Q: What does hybrid DFT (HSE06) give for the O7 S3 Si2 Y4 (001) surface (space group No. 141) (a half layer of S termination above 4 O, from the bulk band edges)?
A: The ionization potential is 6.64 eV.

Task: estimate the hybrid DFT (HSE06) result for the Cu6 Nb1 S8 Ta1 (100) surface (space group No. 115) (a half layer of Cu2S2 termination above CuNbS2, Cu2S2 and CuTaS2, from the bulk band edges).
Answer: ionization potential 5.55 eV

Task: estimate the DFT (r2SCAN) result for Ga in dilute solid solution in naquite (iron monosilicide) (remark: it replaces Si; with a chemical potential of -0.4 eV for the replaced atom).
Answer: heat of solution from its element 0.50 eV

Q: What does DFT (r2SCAN) give for TiNi3-type ThPd3 (space group P63/mmc)?
A: The states at Fermi level with spin-orbit coupling is 0.22 per eV per atom.

Task: estimate the r2SCAN+rVV10 with HSE06 band edges result for an Ag antisite on the Cd site (Ag(Cd)) in Ag1 Cd1 Cu1 Ge1 Se4 (space group No. 82) (growth conditions giving the lowest defect formation energy).
Answer: formation energy with Fermi level in mid gap 0.34 eV

Task: estimate the r2SCAN+rVV10 with HSE06 band edges result for F incorporated on the Se sublattice (F(Se)) in Cd1 Hg1 Mg2 Se4 (space group No. 121).
Answer: zero phonon line (hole capture at charge -1) 1.00 eV, relaxation energy (hole capture at charge -1) 0.55 eV, mean phonon energy (hole capture at charge -1) 15 meV, classical barrier to nonradiative capture (hole capture at charge -1) 0.09 eV, emission peak if radiative (hole capture at charge -1) 0.45 eV and emission width at 300 K (hole capture at charge -1) 0.40 eV

Q: What does r2SCAN with HSE06 band edges give for a F antisite on the O site (F(O)) in Al7 F1 O16 Sr6 (space group No. 122) (16e site (0.07, 0.19, 0.31))?
A: The zero phonon line (hole capture at charge -1) is 4.60 eV, the relaxation energy (hole capture at charge -1) is 2.04 eV, the emission peak if radiative (hole capture at charge -1) is 2.56 eV and the emission width at 300 K (hole capture at charge -1) is 0.84 eV.

Task: estimate the DFT (r2SCAN) result for the As2 Cr2 Eu1 (103) surface (space group No. 139) (Cr termination above As).
Answer: tensile surface stress averaged over directions 1.1 N/m

Q: What does DFT (r2SCAN) give for a disordered solid solution of Ag0.375Cu0.625AlSe2 (space group No. 122)?
A: The mean nearest neighbour distances (Cu–Se) is 2.44 Å and the mean nearest neighbour distances (Ag–Se) is 2.63 Å.

Q: What does r2SCAN with HSE06 band edges give for P incorporated on the N sublattice (P(N)) in magnesium cyanamide (space group No. 194) (remark: further charges may be stable)?
A: The unpaired electrons (charge +1) is 1 and the unpaired electrons (charge 0) is 0.00.

Q: What does hybrid DFT (HSE06) give for the N–C complex (N(i)–C(i)) in silicon (remark: at or just beyond a band edge in HSE06)?
A: The transition level above valence band (+1/0) is -0.10 eV and the transition level below conduction band (+1/0) is 1.24 eV.

Q: What does DFT (r2SCAN) give for the Al3 Dy2 Si2 (001) surface (space group No. 12) (a half layer of Al termination above Al and Dy)?
A: The work function is 4.43 eV.